DFT results

monoclinic Sr2PbTiO6 (P21/c) | DFT-r2SCAN | calculated band gap 1.55 eV
rhombohedral KErO2 (R-3m) | DFT-HSE06 (remark: 4f levels left out) | calculated band gap 5.64 eV